Calculated properties

monoclinic Sc6AsP2Sb3 in C2/m, ε_biax = -1% in the (010) plane by SevenNet-l3i5 (machine-learned potential) → strain energy per atom 1.612 meV/atom, average in-plane normal stress (+ tensile, − compressive) -1.167 GPa
monoclinic FeMn3Pd3 in Cm by PET-OMat-S (machine-learned potential) (remark: not the ground state) → cell volume per atom 14.2 Å³ per atom
monoclinic In2Sc3GaN6 in Pm by DFT-r2SCAN → enthalpy of formation -1.08 eV per atom
cubic La3Cu3Sb4 in I-43d, ε_biax = +1.5% in the (110) plane by DFT-PBEsol → threshold energy for strong absorption (10 per micrometer) 1.095 eV, spectral reflectance at 589 nm 54.42 %, index of refraction at 589 nm 4.413, extinction coefficient κ (λ = 589 nm) 3.070, index of refraction at 193 nm 1.184, extinction coefficient κ (λ = 193 nm) 2.232
tetragonal Ca2TiGeO6 in I4/m by MS2 → threshold energy for strong absorption (10 per micrometer) 3.891 eV, spectral reflectance at 589 nm 15.46 %, index of refraction at 589 nm 2.296, extinction coefficient κ (λ = 589 nm) 0.000, index of refraction at 193 nm 2.189, extinction coefficient κ (λ = 193 nm) 0.724
monoclinic Pt7Ni3 in C2/m, ferromagnetically ordered by BEEF-vdW → DOS near E_F (about ±0.4 eV) 1.433 states/eV per atom, DOS spin polarization near E_F -32.84 %, largest single-site spin moment (m_max) 0.726 μ_B
monoclinic silicon dioxide in P2_1/c, -3% equibiaxial strain in (001), other strain components zero by DFT-HSE06 → calculated E_g 7.62 eV [experiment: unstrained SiO2 (phase not stated): band gap = 9.0 eV (300 K)]
trigonal Ti2SnSe6 in P-31m, sheared by +3.6% between the [11-20] and [1-100] axes by HLE17 → DOS near E_F (about ±0.2 eV) 0.237 states/eV per atom
Ti2Cu3 in I4/mmm, -0.5% biaxial strain in the (001) plane by DFT-PBEsol → out-of-plane strain normal to (001) 0.718 %
rhombohedral Sr3Ga2O6 in R-3c by HSEsol → calculated E_g 3.94 eV
monoclinic SnPt2O6 in C2/m by DFT (LDA) (remark: doubtful) → harmonic mean of the directional hole effective masses 2.151 m₀
rhombohedral CdGa4P4Se in R3m, fixed CdIn4P4Se cell by DFT-r2SCAN → mean nearest-neighbour distance 2.537 Å, avg. NN distance at the Ga site (4 neighbors) 2.542 Å